Simulation summary

formula, symmetry, system, theory, result
Pt4FeZn3, I4/mmm, -, SevenNet-l3i5 (machine-learned potential), lowest zone-center optical phonon frequency (negative if imaginary) 56.86 cm⁻¹
C12H32N2Se9, C2, -, rVV10, lowest zone-center optical phonon frequency (negative if imaginary) 23.99 cm⁻¹
RbAs4N3O6, P6/mmm, -, rev-vdW-DF2, lowest zone-center optical phonon frequency (negative if imaginary) 34.46 cm⁻¹; strong-absorption edge at α = 10 × 10⁴ cm⁻¹ 3.716 eV; reflectance (589 nm) 13.14 %; refractive index n (λ = 589 nm) 2.137; absorption index k at 589 nm 0.000; refractive index n (λ = 193 nm) 1.844
C8H2Cl4O4, C2/m, on the lattice of C8H2Br4O4, SevenNet-0+D3(BJ) (machine-learned potential), lowest zone-center optical phonon frequency (negative if imaginary) -43.89 cm⁻¹
CuFe5Se8, F-43m, -, PET-OMat-S (machine-learned potential), lowest zone-center optical phonon frequency (negative if imaginary) 15.64 cm⁻¹
CaZnSn4, Immm, -, PET-OMat-S (machine-learned potential), lowest zone-center optical phonon frequency (negative if imaginary) 26.31 cm⁻¹
CoGa2Ta, Cmcm, -, DFT-PBEsol, lowest zone-center optical phonon frequency (negative if imaginary) 90.53 cm⁻¹
rubidium perrhenate, I4_1/a, +3% biaxial strain in the (100) plane, DFT-PBEsol, lowest zone-center optical phonon frequency (negative if imaginary) 38.58 cm⁻¹; mean clamped-ion dielectric constant 2.616; static refractive index n(0) averaged over directions 1.617